Calculated properties

1. zinc-blende InP, phosphorus-phosphorus pair (P(In)–P(In)), charge +1, spin 1/2, about C1 symmetry, nucleus: P with 1 P at 2.23 Å and 3 In at 2.59 to 2.64 Å, 4.1 Å from the atom with the most spin: r2SCAN on HSE06 geometries (remark: this charge is never the stable one; the isotropic part lacks core polarization) A_iso(³¹P) 96.6 MHz, dipolar ³¹P hyperfine coupling T (A∥ = A_iso + 2T) 19.3 MHz